We ran rev-vdW-DF2 on Rh(Me-amd)(CO) adsorbed on Al/Rh-terminated RhAl(110) (Me-amd: N,N'-dimethylacetamidinate) and found that its Rh-N bond length within the adsorbate is 2.13 Å, its Rh-C bond length within the adsorbate is 1.93 Å and its C-O bond length within the adsorbate is 1.18 Å.

When Rh(CH3NC(CH2)NCH3)(CO)2 adsorbed on Si-terminated MnP-type RhSi(011) (axes b < a < c) is calculated with rev-vdW-DF2, the Rh-N bond length within the adsorbate is 2.19 Å, the longest C-N bond length within the adsorbate is 1.47 Å, the longest Rh-C bond length within the adsorbate is 2.02 Å and the longest C-O bond length within the adsorbate is 1.18 Å.

When Rh(CH3NC(CH3)NCH2) adsorbed on Rh(111) is calculated with rev-vdW-DF2, the Rh-N bond length within the adsorbate is 2.13 Å.